Computed values

Q: What does PBE give for ordered PbZr0.5Hf0.5O3 [Cm] (in the Pb2ZrTiO6 lattice)?
A: The hole eff. mass (directional harmonic avg.) is 0.553 m_e.

Q: What does PBEsol give for ordered Ba0.25Sr0.75SiN2 [Cm] (+3% (001) biaxial strain, out-of-plane dimension fixed)?
A: The hole eff. mass (directional harmonic avg.) is 0.837 m_e, the total energy per atom referenced to zero strain is 18.81 meV atom⁻¹ and the direction-averaged in-plane stress σip (positive for tension) is 6.814 GPa.

Task: estimate the PBEsol result for ordered In0.4Ga0.2Al0.4N [R3m].
Answer: hole eff. mass (directional harmonic avg.) 0.437 m_e

Q: What does GFN1-xTB (tight binding) give for ordered Ge0.5Si2.5N4 [Pm]?
A: The hole eff. mass (directional harmonic avg.) is 1.834 m_e.